Calculated properties

Task: estimate the PBEsol on r2SCAN+rVV10 geometries result for a free-standing (010) slab of polar orthorhombic (Pca21) Hf0.5Zr0.5O2 with 6 cation layers (polar axis c, Hf and Zr in alternate planes, 2×1 cell, bare, doped with 1 Si for Hf per 53 Å² cell, dopants in the middle layers) (remark: not checked against measurements).
Answer: dissolution energy of SiO2 (α-cristobalite) with formation of monoclinic HfO2 0.693 eV per Si and doping-induced change in vacuum-level offset (absolute value) 0.17 eV